Compound & Space group & System & Theory & Remark & Result \\
\hline
reaction Ni(EtCp)2(g) + 2/3 Si3H8(g) → NiSi2(s) + 2 cyclo[C(CHCH3)CHCHCHCH](g) + 11/3 H2(g) & - & - & ωB97M(2) with measured sublimation enthalpies and rev-vdW-DF2's formation energy of the solid & the same calculation in ωB97M-V missed its lab check & reaction enthalpy at 298 K 0.84 eV \\
Zn on Ta's site in amorphous Ta40W35Si25 & - & mean over sites & RPBE on r²SCAN geometries & not checked against measurements; a learned potential made the glass; only 1 site gave a value; sites were chosen for an easy hop of the host's atom & E$_{bind}$ to an adjacent Ta vacancy (> 0 for attraction) 0.17 eV; hopping barrier to a neighbouring vacant Ta site 0.08 eV; vacancy-mechanism activation energy referenced to Ta self-diffusion, ΔE$_{m}$ − E$_{b}$ with E$_{b}$ positive for attraction -0.51 eV \\
Al(C$_{2}$H$_{5}$)$_{3}$* dissociation to Al(C$_{2}$H$_{5}$)$_{2}$* + C$_{2}$H$_{5}$* on Ni$_{2}$Al$_{3}$(10$\bar{1}$1)-Al & - & - & r²SCAN+rVV10//rev-vdW-DF2 & the same calculation in rev-vdW-DF2 missed its lab check; no saddle, as the path falls straight to the products; a reactant or product has no intact minimum & E$_{a}$,app along the proposed path (gas-phase reactant as reference) -1.59 eV \\
interstitial H in the near-interface region of the HfO$_{2}$/Ga-terminated GaAs(001) system & - & 5.4 Å into the GaAs from interface 2, the lower cation-terminated (001) face of GaAs against HfO2, bonded to 1 As + 1 Ga at charge +1, bonded to 1 Ga at charge -1 & HSE06 & one site in one model; a metastable level; its depth differs with its charge; this method missed its lab check; includes rebonding & defect level above the GaAs VBM for a change of charge from 0 to -1 with atoms frozen in the initial-state geometry 1.88 eV; lattice relaxation energy following the vertical 0 → -1 transition 1.42 eV; mass-weighted structural difference between the equilibrium geometries in charge states 0 and -1 9.8 amu^½ Å \\
hydroxylated monoclinic HfO$_{2}$($\bar{1}$11) with terminal and bridging OH densities of 2.3 and 2.3 nm⁻² respectively & - & band of the O-H stretch of weakly hydrogen-bonded OH bonded to Hf (one mode per cell) at the reacting site after the step O-H* + RuCp2 → O-Ru(C5H5)* + CpH, supercell cross-section 1.3 nm² & rev-vdW-DF2 & such values missed their lab check in r2SCAN+rVV10; the product may have lower forms & band position (harmonic approximation) 3640 1/cm \\
SiC (polytype 3C, space group F-43m, dopant Mg, Si-site dopant occupancy 3.12%, concentration 1.5×10²¹ cm⁻³) & - & periodic charge-neutral doping, pristine r2SCAN lattice constants, SOC not included & LAK on r²SCAN geometries & not checked against measurements; its carriers are neither clearly free nor bound & magnetic moment per impurity atom 2 μ_B; atom-resolved magnetic moment M(Mg) 0.06 μ_B; local magnetic moment on the neighbors of Mg 0.70 μ_B \\
quartz-type GeO$_{2}$ & - & Al on the Ge site, charge 0, spin 1/2, about C1 symmetry, nucleus: O with 1 Al at 1.70 Å and 1 Ge at 1.71 Å, 2.77 Å from the atom with the most spin & r²SCAN on HSE06 geometries & HSE06, which gave the structure, may spread the hole too far; in a test radical the isotropic part was over 25% off the all-electron value & Fermi contact hyperfine coupling a$_{iso}$ of ¹⁷O -5.99 MHz; electron–nuclear dipolar coupling constant T for ¹⁷O (A∥ = A$_{iso}$ + 2T) -11.3 MHz \\
Pd_3/RuO$_{2}$(110) (clean surface) & - & most stable cluster geometry obtained, surface reaction not included & PBEsol & the same calculation in r2SCAN+rVV10 missed its lab check; the slab's magnetism may be an artefact & binding energy per atom relative to isolated adatoms (positive = bound) 0.59 eV; E$_{detach}$ (one atom to an isolated adatom) 1.05 eV; formation energy per atom relative to the bulk metal 1.36 eV; E$_{b}$ = (E$_{slab}$ + n E$_{atom}$ − E$_{cluster}$/slab)/n 3.09 eV \\
In-Ga-Zn oxide (amorphous, 4:1:1 metal atomic ratio) & - & Ga atom (bonded to 5 O; 3.15 Å from the defect) at an O vacancy with one H 2.9 Å away (charge -1; as H on metal; the missing O was bonded to 3 In and 1 Zn; the metals nearest to the vacant site are In at 1.9 Å, In at 2.1 Å, Zn at 2.2 Å, In at 2.2 Å and In at 3.6 Å) & LAK on r²SCAN geometries & such values missed their lab check; a learned potential made the glass; it may ionize in a larger cell; metals trap two of the electrons, and in HSE06 such forms are almost never as stable as charge +1 & quadrupole interaction constant C_Q of the ⁷¹Ga nucleus -18.1 MHz \\
Si(110) with every top Si atom bearing a single H & - & etch step OH(g) → OH (on the site's own Si and its neighbour Si), with the surface's Si-Si parted (the first reaction of OH• near the Si-Si back bond of (*Si)(*SiH)2Si(OH)), 1.25 nm^2 surface supercell & transition-state theory on HSE06-D3(BJ)//r²SCAN+rVV10 & this method missed its lab check on barriers; a barrierless path may exist; a lower path may exist; another bond may react more easily; semilocal DFT tends to lower or remove radicals' barriers & log10 of the rate constant of crossing the barrier in s⁻¹ from the start of the path, 25 °C 10.3; log10 of the rate constant of crossing the barrier in s⁻¹ from the start of the path, 250 °C 11.3; log10 of the rate constant of crossing the barrier in s⁻¹ from the start of the path, 600 °C 11.8 \\
SiH$_{3}$Cl(ads) → SiH$_{3}$(ads) + Cl(ads) on Mo$_{3}$Si(110) (Si termination, Si precoverage 8.9 nm⁻²) & - & cell cross-section 1.35 nm^2 & optB88-vdW//rev-vdW-DF2 & the same calculation in rev-vdW-DF2 missed its lab check on clean surfaces' barriers & forward barrier E$_{a}$,fwd, referenced to the adsorbed reactant 0.55 eV; activation energy of the reverse reaction from the separately adsorbed products 1.33 eV; transition-state energy referenced to the vapor-phase reactant 0.07 eV \\
freestanding HfO$_{2}$ membrane with ($\bar{1}$11) faces and 6 cation layers, derived from the monoclinic P21/c polymorph & - & with 2 H2O taken up on each face, doped with 1 Ti for Hf per 44 Å² cell, dopants in the second cation layer & one-shot HSE06 on r²SCAN+rVV10 orbitals and geometries & the same calculation in r2SCAN+rVV10 missed its lab check & Ti segregation energy relative to the film centre (negative if favourable) 0.001 eV per Ti \\
gaseous B(NH2)(NHtBu)2 & - & name: aminobis(tert-butylamino)borane & binary-encounter-Bethe (BEB) theory on Hartree-Fock orbitals with an ωB97M-V threshold & not checked against measurements & electron ionization (EI) cross-section peak energy 77 eV \\
splitting of an adsorbed C$_{2}$H$_{6}$ molecule into 2 CH$_{3}$ adspecies on Al/Ru-terminated RuAl(110) & - & - & harmonic transition-state theory on rev-vdW-DF2 & this method missed its lab check on barriers; only an estimate, as no saddle converged & log10 k$_{fwd}$ (s⁻¹) at 200 °C -9.7; log10 k$_{fwd}$ (s⁻¹) at 300 °C -5.9; log10 k$_{fwd}$ (s⁻¹) at 400 °C -3.2; 300 °C reverse rate constant per site at unit coverages, log10(k/s⁻¹) -4.7; common logarithm of the reaction probability per molecule striking the surface from the gas at 300 °C -17.5 \\
ZnSnO$_{3}$ glass & - & reaction Zn-O + H2O → Zn-OH + H-O of one molecule with one Zn-O bond, at one 2 Å bond between the attacked Zn (bonded to 4 O) and the leaving O (bonded to 2 Zn and 1 Sn, at 97° and 125° to the bond), selected for its low transition state & r²SCAN+rVV10 & not checked against measurements; a learned potential made the glass; other bonds change too; the search is unsure in glasses with a metal; includes a lasting rearrangement of the glass & energy of the pre-reaction complex relative to the gas-phase molecule and the bare glass -0.38 eV \\
amorphous Si4O5N2 & - & reaction Si-O + HCl → Si-Cl + H-O of one molecule with one Si-O bond, lowest found in a search over such bonds & PBE0-D3(BJ) on r²SCAN+rVV10 geometries & barely checked against measurements; a learned potential made the glass; probably about 0.2 eV too low, to judge by coupled cluster on molecules & ΔE‡ (relative to the separated gas molecule and glass) 0.08 eV \\
(110)-oriented rutile SnO$_{2}$ with a bare surface & - & reaction Sn(OiPr)2* + iPrOH(g) → Sn(OiPr)3* + H* (on O) at a top Sn atom (originally bonded to 5 O), 1.29 nm^2 surface supercell & r²SCAN+rVV10 & not checked against measurements; a state may be metastable; sensitive to the slab's thickness & ligand-uptake reaction energy -0.94 eV \\
5-fold site on the ScF$_{3}$(100) surface & - & ligand transfer F* + Al(C2H5)3 → C2H5* + AlF(C2H5)2, which hands C2H5 to a top Sc atom (originally bonded to 5 F), 1.62 nm^2 surface supercell & HSE06-D3(BJ)//r²SCAN+rVV10 & r2SCAN+rVV10 missed its lab check on barriers; no saddle was found; the product has a lower form & activation energy from the adsorbed state 3.31 eV \\
Ru & No. 194 & randomly distributed substitutional I on Ru sites, mean over directions with stationary atoms, 6.2 defects for every 100 sites of the host lattice & LDA + Kubo-Greenwood on PBEsol geometries & - & residual (zero-temperature) resistivity 56.4 uOhm cm; ρ$_{res}$/c (c = defect concentration) 9.0 μΩ cm per % of sites \\
monoclinic ZrO2 & P21/c & Pt on Zr's site, charge +1, spin 1/2, about C1 symmetry, nucleus: O with 1 Pt at 2.00 Å and 3 Zr at 2.18 to 2.34 Å, 3.93 Å from the atom with the most spin & r²SCAN on HSE06 geometries & in a test radical the isotropic part was over 25% off the all-electron value & Fermi contact hyperfine coupling a$_{iso}$ of ¹⁷O -1.75 MHz; electron–nuclear dipolar coupling constant T for ¹⁷O (A∥ = A$_{iso}$ + 2T) -6.64 MHz \\
the reaction SiHI3* → SiI3* + H* on Si-terminated ZrSi2(021) (axes c < a < b) & - & - & RPBE//rev-vdW-DF2 & the path may rise further; only an estimate, as no saddle converged; the top lies below the separated reactants or products & transition-state energy referenced to the vapor-phase reactant 0.45 eV \\
gas-phase abstraction Al(CH3CH(CH3)O)(CH3)2 + H → Al(CH3CH(CH3)O)(CH2)(CH3) + H2 & - & - & ωB97X-D3(BJ) & - & doublet TS entropy relative to isolated reactants (T = 298 K, p = 1 bar) -100.7 J/(mol K); ZPE contribution to ΔH‡ relative to the separated reactants on the doublet surface -5.0 kJ mol⁻¹ \\
adsorbed O$_{2}$ on fluorinated bixbyite-phase In$_{2}$O$_{3}$(111) with an F density of 10.1 nm⁻² & - & molecularly adsorbed at 0.56 per nm² & r²SCAN+rVV10 & one of several forms of this termination & d$_{min}$(O_ads-In_surf) 2.64 Å; largest change in O–O bond distance upon adsorption 0.000 Å \\
Si$_{2}$H$_{6}$(ads) → SiH$_{3}$SiH$_{2}$(ads) + H(ads) on Si-terminated TaSi$_{2}$(10$\bar{1}$2), CH$_{3}$-precovered at 7.9 nm⁻² & - & cell cross-section 1.53 nm^2 & r²SCAN+rVV10//rev-vdW-DF2 & the same calculation in rev-vdW-DF2 missed its lab check on clean surfaces' barriers; the layer has a lower arrangement that the search missed; the layer rearranges into a higher form than its reference, and a lower one may exist; the barrier may be too low, as DFT didn't follow the whole path; it binds differently on the clean surface; the clean surface's value is doubtful & ΔE$_{a}$,app (covered − clean), with gas-phase reference states 1.21 eV \\
solid PdCl$_{2}$ & Pnnm & etch reaction PdCl2(s) + 2 N2H4(g) → PdCl2(N2H4)2(g) & RPBE//r²SCAN+rVV10 & only r2SCAN+rVV10 has a lab check's verdict & overall ΔE per removed atom -1.64 eV \\
α-Al$_{2}$O$_{3}$ & No. 167 & Mo on the Al site, N↑ − N↓ equivalent to 1 μB at q = -2 and 0 μB at q = -3 & DD-r²SCAN & - & trap level E$_{t}$ − E$_{v}$ (2−/3−) 9.20 eV; trap depth E$_{c}$ − E$_{t}$ (2−/3−) 0.95 eV \\
wurtzite ZnO(10$\bar{1}$0) fluorinated to 11.9 F/nm² & - & surface Zn atom (bonded to 2 O and 2 F, and to Cl of the adsorbate; 2.6 Å below the adsorbate-free surface's top heavy atom) beside reacted TiCl4 (split into Cl3Ti (on F, O and Zn) and Cl (on Zn)), 0.75 nm⁻² coverage & r²SCAN+rVV10 & the surface is metastable, as it has a lower form; other products may be lower & d$_{min}$(Zn–O) 1.99 Å; longest Zn–O bond length 2.01 Å; d$_{min}$(Zn–F) 2.01 Å; longest Zn–F bond length 2.03 Å; interatomic distance of the Zn-Cl bond (substrate to adsorbate) 2.39 Å \\
BHCl$_{2}$ on Rh(100) & - & - & rev-vdW-DF2 & this method missed its lab check & E$_{ads}$ (negative if bound) -1.95 eV; formation energy w.r.t. HCl(g) + BH$_{3}$(g) + H$_{2}$(g) -3.74 eV \\
bare Ge(100), with buckled dimers (p(2×2)) & - & band of the rock of CH3 bonded to N (mixed with the antisymmetric deformation of CH3 bonded to N; the highest in wavenumber of 3 such; 4 modes per cell) at the reacting site after the step Hf(NMe2)4 → Hf(NMe2)3* + NMe2*, 1.3 nm² cell & PBEsol & another conformer than in r2SCAN+rVV10; the product may have lower forms & intensity-weighted mean harmonic frequency 1229 1/cm \\
aqueous oxidation of the Ge-Ge bond of Ge(OGeH3)3-GeH3 (a cluster model of germanium under its native oxide) by H2O2 & - & 3 extra explicit H2O, [etchant] = 1 M, multistep oxidation pathway & r²SCAN-D4/SMD//B3LYP-D4 & this method missed its lab check; the change with temperature is unreliable; ωB97M-V's barriers for Ge and SiGe are far above those from measured etch rates & log10 of the pseudo-first-order Eyring rate constant per bond in s⁻¹ at 80 °C and 1 mol/L etchant 0.2 \\
gaseous GaMe2Cl & - & name: chlorodimethylgallium & binary-encounter-Bethe (BEB) theory on G0W0 levels//ωB97X-D3(BJ) & not checked against measurements & total ionization cross section at an incident electron energy of 100 eV 12.5 Å²; total ionization cross section at an incident electron energy of 200 eV 9.96 Å²; total ionization cross section at an incident electron energy of 500 eV 6.02 Å²; total ionization cross section at an incident electron energy of 1000 eV 3.74 Å² \\
tetragonal (P42/nmc) HfO2 with Y on 12.5% of the cation sites and Mo on 6.25% of the cation sites & - & stress-free, one quasi-random Hf26Y4Mo2O64 cell & r²SCAN+rVV10 & this method missed its lab check; the tetragonal cell is distorted, and is tetragonal only on average & energy relative to the polar orthorhombic Pca2_1 phase -2.8 meV per formula unit \\